Computed values

Q: What does HSE06 give for Ni6Pt (C2/m)?
A: The theoretical bandgap is 0.00 eV.

Q: What does r²SCAN with spin–orbit coupling give for MgBe2Se3 (Cc)?
A: The Δ_SO is 0.41 eV, the magnitude of the valence-band spin splitting is 0.00 meV, the valence-band spin-splitting coefficient α is 0.06 eV Å and the conduction-electron spin splitting is 0.00 meV.

Task: estimate the r2SCAN result for L10 CuAu.
Answer: average Bader charge of Cu 0.36 e and average Bader charge of Au -0.36 e

Task: estimate the r²SCAN+rVV10 result for InSb₂Se (R3m, no. 160) (remark: metallic, and in good metals electrons carry most of the heat).
Answer: Pugh ratio (K/G) 2.85, longitudinal wave velocity 2.91 km/s, transverse acoustic velocity 1.42 km/s, Debye-averaged speed of sound 1.60 km/s, Debye characteristic temperature 155 K and minimal lattice thermal conductivity (k_min) 0.34 W m-1 K-1

Task: estimate the r²SCAN+rVV10 result for Ca2GaSbP (P21/m).
Answer: density of states at the Fermi level 0.38 per eV per atom

Task: estimate the r2SCAN result for Ca₅ZnIn₄ (P4/mmm, no. 123).
Answer: occupation n_3d per Zn atom 10, mean energy of the filled zinc 3d states measured from the Fermi level -7.05 eV, occupation n_5s per In atom 1.6, mean energy of the filled indium 5s states measured from the Fermi level -5.31 eV, occupation n_5p per In atom 2.8 and mean energy of the filled indium 5p states measured from the Fermi level -1.59 eV

Task: estimate the r²SCAN+rVV10 result for C4H12I5N (C2/c).
Answer: principal EFG component V_zz at the N site -0.051 ×10²¹ V/m², quadrupole asymmetry parameter for nitrogen 0.42, N NQCC (absolute value) 0.025 MHz and position of the highest-frequency peak in the nitrogen NQR spectrum 0.021 MHz

Task: estimate the r2SCAN result for Mg₂FeRh₄Sn (P4/mmm, no. 123).
Answer: Fe-site μ_spin magnitude (incl. SOC) 3.54 μ_B, Rh-site μ_spin magnitude (incl. SOC) 0.36 μ_B and total m_s (with SOC) 4.67 μB per formula unit

Task: estimate the r2SCAN result for TlTa(PO₄)₂ (P-3m1, no. 164).
Answer: average Bader charge of Tl 0.89 e, average Bader charge of Ta 3.18 e, average Bader charge of P 3.90 e and average Bader charge of O -1.48 e

Task: estimate the r2SCAN result for Sr₂Pt₃O₈ (R-3m, no. 166).
Answer: Pugh ratio (K/G) 3.08, longitudinal wave velocity 4.78 km/s, transverse acoustic velocity 2.28 km/s, Debye-averaged speed of sound 2.56 km/s, Debye characteristic temperature 314 K and minimal lattice thermal conductivity (k_min) 0.88 W m-1 K-1

Task: estimate the r2SCAN result for Pd₅AlSn (P4/mmm, no. 123).
Answer: ħω_p (intraband, unscreened) 5.50 eV, minimum unscreened ħω_p over polarizations 5.42 eV, plasmonic quality factor −ε_1/ε_2 at 633 nm 0.49, α_s (opaque sample) 35 %, daylight transmittance of a 10 nm film 28 % and width of the energy range where the principal components of Re ε differ in sign 0.00 eV

Q: What does r2SCAN give for Co₂PdPt₈ (C2/m, no. 12)?
A: The average volume of cobalt atoms by Bader partitioning is 9.8 Å³, the average volume of palladium atoms by Bader partitioning is 13.8 Å³ and the average volume of platinum atoms by Bader partitioning is 16.0 Å³.